r²SCAN run on Al3CN3Nb (P3m1) finished: density = 5.015 g/cm3, mean nearest-neighbor separation = 2.083 angstrom, cell parameter a = 2.911 angstrom, cell length c = 10.28 angstrom, average of the 6 shortest interatomic distances from the Al site = 2.087 angstrom
r²SCAN run on GePdTi (P-6m2) finished: density = 8.184 g/cm3, mean nearest-neighbor separation = 2.602 angstrom, cell parameter a = 4.279 angstrom, cell length c = 2.904 angstrom, average of the 3 shortest interatomic distances from the Pd site = 2.471 angstrom
r²SCAN run on Al5PAs2Sb2 (I-4m2) finished: density = 3.737 g/cm3, mean nearest-neighbor separation = 2.497 angstrom, cell parameter a = 4.127 angstrom, cell length c = 29.18 angstrom, average of the 4 shortest interatomic distances from the Al site = 2.530 angstrom
PBEsol run on ordered MnAl2.5Ga0.5 (Pbam) (remark: not the ground state) finished: density = 4.688 g/cm3, mean nearest-neighbor separation = 2.666 angstrom, cell parameter a = 5.413 angstrom, lattice constant b = 10.81 angstrom, cell length c = 3.809 angstrom, average of the 12 shortest interatomic distances from the Al site = 2.701 angstrom
r²SCAN run on BiGa5P2Sb2 (R3m) finished: density = 5.540 g/cm3, mean nearest-neighbor separation = 2.503 angstrom, cell parameter a = 4.178 angstrom, cell length c = 51.34 angstrom, average distance from the Ga site to its first coordination shell = 2.559 angstrom
r²SCAN run on Co3In2 (P4/mmm) (remark: doubtful: two programs disagree under PBEsol) finished: density = 9.412 g/cm3
HSE06+D3 run on C4H3RuO4P (Cc) finished: density = 2.124 g/cm3, mean nearest-neighbor separation = 1.285 angstrom, cell parameter a = 12.13 angstrom, lattice constant b = 7.113 angstrom, cell length c = 9.369 angstrom, β angle of the conventional unit cell = 107.1 degrees
r2SCAN+rVV10 run on Ti2WMoSe8 (Cm) finished: density = 6.527 g/cm3, mean nearest-neighbor separation = 2.532 angstrom, cell parameter a = 26.46 angstrom, lattice constant b = 3.362 angstrom, cell length c = 5.911 angstrom, β angle of the conventional unit cell = 102.9 degrees
r²SCAN run on CuAgGa2Se4 (Aem2) finished: density = 5.536 g/cm3, mean nearest-neighbor separation = 2.415 angstrom, cell parameter a = 8.124 angstrom, lattice constant b = 8.038 angstrom, cell length c = 11.52 angstrom
PBEsol run on MnRu3Ta2 (P4/mmm) finished: density = 13.44 g/cm3, mean nearest-neighbor separation = 2.661 angstrom, cell parameter a = 3.136 angstrom, cell length c = 9.045 angstrom, average of the 14 shortest interatomic distances from the Ta site = 2.874 angstrom
r2SCAN+rVV10 run on HfS2Se4Zr2 (P3m1) finished: density = 5.571 g/cm3, mean nearest-neighbor separation = 2.627 angstrom, cell parameter a = 3.736 angstrom, cell length c = 18.27 angstrom, average of the 6 shortest interatomic distances from the Hf site = 2.613 angstrom
r²SCAN run on ordered Mg0.5Cd0.5Se (P3m1) finished: density = 4.440 g/cm3, mean nearest-neighbor separation = 2.596 angstrom, cell parameter a = 4.279 angstrom, cell length c = 6.950 angstrom, minimum Cd–neighbor distance d_min = 2.645 angstrom